DFT results

Li3YAs2, (10-10) thin film, roughly 11 angstroms thick, using the ordered phase's crystallographic axes, outermost lithium atoms replaced by indium by optB86b-vdW -> work function 4.85 eV
Pd2AgSn4 in R-3m, (10-11) surface, 11.2 Å film by HISS -> work function 4.46 eV